DFT results

When the nickel interstitial (Niᵢ) in cubic ordered In₀.₂₅Al₀.₇₅P (P4̄3m, cubic) (ordered phase of the alloy) is calculated with DFT-r2SCAN, the dNN(Ni–P) at q = +2 is 2.30 angstrom.